Computed values

With WC, we obtain for NiPt<sub>3</sub>Si<sub>8</sub> (No. 221) ((110) in-plane biaxial strain of +2.4%) (remark: doubtful) a refractive index n (λ = 589 nm) of 3.546 and an optical extinction coefficient at a wavelength of 589 nm of 2.132.
With DFT (PBEsol), we obtain for MoIr (No. 166) (remark: doubtful: two programs disagree under PBEsol) a refractive index n (λ = 589 nm) of 4.117, an optical extinction coefficient at a wavelength of 589 nm of 5.072 and an optical extinction coefficient at a wavelength of 193 nm of 2.905.
With DFT (PBEsol), we obtain for ScSnIO<sub>6</sub> (No. 149) (remark: doubtful: two programs disagree under PBEsol) a refractive index n (λ = 589 nm) of 3.260, an optical extinction coefficient at a wavelength of 589 nm of 0.462, a refractive index n (λ = 193 nm) of 1.680 and an optical extinction coefficient at a wavelength of 193 nm of 1.889.
With DFT (PBEsol), we obtain for Al<sub>2</sub>Zr<sub>2</sub>TeSe (No. 99) ((110) in-plane biaxial strain of +2%) (remark: doubtful) a refractive index n (λ = 589 nm) of 2.758.